Simulation summary

Calculations on a C substitutional on La (C_La) in hexagonal lanthana (P3̄m1, trigonal) (q = +1, 4-fold coordinated O site, host O–La bond lengths 2.37–2.45 Å) with r2SCAN meta-GGA (remark: such values missed their lab check, which had only other elements) yield a ΔE_B(La 3d) relative to the perfect crystal (initial state, mean of 3 atoms 2.5 Å from the defect centre) of 0.18 eV, an initial-state ΔBE(La 3d) vs. defect-free crystal (single atom at r = 3.9 Å from defect center) of 0.04 eV and a ΔE_B(La 3d) relative to the perfect crystal (initial state, mean of 3 atoms 4.5 Å from the defect centre) of 0.25 eV.